Calculated properties

We ran AM05 on a neutral Mn interstitial in Cs2LiMnH6 (P-3) (30-atom cell) and found that its cell spin magnetic moment is 9 μ_B and its maximum spin magnetic moment on a single atom is 3.541 μ_B.
We ran r2SCAN meta-GGA on the (010) surface of Ga2AlB2P5 (Cm) (7.1 Å film) and found that its ionisation energy is 5.6 eV.
We ran PET-MAD-S 1.6 (machine-learned potential) on Mg₅STeSe₃ (Cm, No. 8) and found that its polycrystalline shear wave velocity is 2.326 km s⁻¹ and its Debye characteristic temperature from elastic data is 259.3 K.
When the (100) facet of Ga<sub>2</sub>In<sub>3</sub>Te<sub>5</sub> (#12) (10.9 Å thick film) is calculated with DFT-LDA, the electron work function is 4.5 eV.